Simulation summary

Bi4SSeTe4 (Pm) by r2SCAN+D3(BJ) (remark: without LO-TO splitting) → highest-frequency Γ mode without LO–TO splitting 203 cm^-1
Cu₂GaAsSe₄ (I4̄2m) by PET-OMat-S (machine-learned potential) → heat of formation -0.2 eV per atom